DFT results

Task: estimate the LAK on r2SCAN geometries result for a metal with a share of the trapped electrons at an O vacancy holding one H (charge -1; with two electrons trapped on metals) in amorphous InGaZnO4 of low density (5.53 g/cm³) (remark: such values missed their lab check, which had only other elements; a learned potential made the glass; some sites may ionize in a larger cell; some sites aren't minima in HSE06; some sites include a lasting rearrangement of the glass; most sites are probably less stable than at charge +1).
Answer: ¹¹⁵In NQCC magnitude abs(C_Q), averaged over the 3 sites where it is bonded to 4 O and 1 H 275 MHz